Compound & Symmetry & Method & Net moment [μB per atom] \\
\hline
MnPaNSe$_{2}$ & P4/nmm, No. 129 & r²SCAN & 0.00 \\
V5Al4 & I4/mmm & r²SCAN & 0.00 \\
ZnVF6 & C2/m & r2SCAN+U & 0.12 \\
MgRhAs & P4/nmm & r²SCAN & 0.07 \\
V5Fe5Si6 & Amm2 & r²SCAN & 0.30 \\
EuPd2Sb2 & P4/nmm & r²SCAN & 0.00 \\
GdNiCuSi2 & I-4m2 & r²SCAN & 0.00 \\
Li3Sc2US6 & C2/m & r²SCAN & 0.25 \\
NbFeSi2 & Pbam & r²SCAN & 0.00 \\
Mn6Si5 & Ibam & r²SCAN & 1.37 \\
Sc$_{5}$Mg$_{4}$Cu & P4/mmm, No. 123 & r²SCAN & 0.12 \\
Ba$_{2}$CoF$_{6}$ & Cmce, No. 64 & r2SCAN+U & 0.33 \\
LaMn2SiN & Cmcm & r²SCAN & 0.00 \\
Ba$_{2}$CaCuGa$_{2}$F$_{14}$ & C2/c, No. 15 & r2SCAN+U & 0.05 \\
LiNiPdO4 & Imma & r2SCAN+U & 0.14 \\
VMn$_{2}$Fe & F$\bar{4}$3m, No. 216 & r²SCAN & 1.80 \\
Hf$_{2}$Fe$_{3}$Zn & P6$_{3}$/mmc, No. 194 & r²SCAN & 0.00 \\
Ba2PbNpO6 & C2/m & r2SCAN+U & 0.00 \\
ordered La$_{3}$In$_{0.8}$Al$_{0.2}$ & P4/mmm, No. 123 & r²SCAN & 0.18 \\
Sr$_{2}$CoPdN & P4/mmm, No. 123 & r²SCAN & 0.00 \\
Ba$_{2}$CrF$_{6}$ & Cmce, No. 64 & r2SCAN+U & 0.44 \\
Cr(BF$_{4}$)F & C2/c, No. 15 & r2SCAN+U & 0.57 \\
K3Fe2Br8 & P-1 & r2SCAN+U+rVV10 & 0.00 \\
Ba6Sr8Ca & R-3 & r²SCAN & 0.00 \\
LiAc$_{2}$IrO$_{6}$ & R$\bar{3}$, No. 148 & r²SCAN & 0.20 \\
La2YFeBi & P4/mmm & r2SCAN+rVV10 & 0.00 \\
BaLaPuO$_{6}$ & P$\bar{3}$1c, No. 163 & r²SCAN & 0.11 \\
Hg3VS2F6 & C2/m & r2SCAN+U+rVV10 & 0.08 \\
RbKCo2Br6 & C2/c & r2SCAN+U+rVV10 & 0.00 \\
Ta$_{2}$Ni$_{3}$Si & R$\bar{3}$m, No. 166 & r²SCAN & 0.46 \\
TlBa$_{2}$YCu$_{2}$O$_{7}$ & P4/mmm, No. 123 & r²SCAN & 0.00 \\
CuUI$_{6}$ & C2, No. 5 & r2SCAN+rVV10 & 0.00 \\